Mg₄Zr₄Cu₃AgIn₄ [P4̄3m, no. 215]
functional: r2SCAN
mass density: 6.538 g/cm^3
average nearest-neighbor distance: 2.908 Å
unit-cell edge length a: 6.767 Å
mean nearest-neighbour (NN) distance of zirconium for a coordination number of 14: 3.125 Å

Ta5W2CN6 [P3m1], Nb substituting for Ta (site 3 of 5), 20% Nb
functional: BEEF-vdW
D(E) averaged from about 0.4 eV below to about 0.4 eV above E_F: 0.307 states/eV per atom

(100) FeCoPd₂ surface [I4/mmm, no. 139], 3.7 Å film
functional: PBEsol+SOC
calculated bandgap: 0.00 eV

(100) Fe₂PdAl₂B₂ surface [Cmmm, no. 65], 7.2 Å film
functional: HISS
calculated bandgap: 0.00 eV

(001) CrCoP surface [Pnma, no. 62], 13.1 Å film
functional: TM
remark: doubtful: it includes the strain energy of another functional's geometry
E_surf: 2.67 J m-2

Sn3GeS3Se5 [Pm], Ta substituting for Sn (next to 2 S and 4 Se), 1 in 6
functional: HSE06+D3(BJ)
calculated energy of the lowest unoccupied state relative to the highest occupied state: 0.000 eV

CaNiGa₆ [P4/mmm, no. 123], Cd_Ga defect (5-fold site), 1 in 24
functional: PET-OMat-S (machine-learned potential)
ΔE_sub: 0.50 eV

Hf3Rh2NiGa3 [P-62m], (10-10) surface, 6.1 Å film
functional: HSE06
calculated bandgap: 0.00 eV

FeSi-type PdAl, Ru_Pd defect, 1 in 16
functional: WC
D(E) averaged from about 0.4 eV below to about 0.4 eV above E_F: 0.346 states/eV per atom

Fe₄As₄Te₃Se [P1, no. 1]
functional: r2SCAN
remark: doubtful
hole effective mass m_h* harmonically averaged over directions: 1.226 mₑ

IrPt2Al3 [Fmmm], Ge substituting for Al (next to 4 Al, 2 Ir and 6 Pt), 1 in 12
functional: PBEsol
ΔE_sub: 1.89 eV

Pd2Te3 [R-3m]
functional: PET-OMat-S (machine-learned potential)
atomic volume: 24.5 A^3/atom